Task: estimate the r²SCAN result for Ti2Co5AlB2 in P4/mbm.
Answer: density of states at the Fermi level 0.41 per eV per atom

Q: What does r²SCAN give for AgIn2Zn in R-3m, no. 166?
A: The density of states at the Fermi level is 0.29 per eV per atom.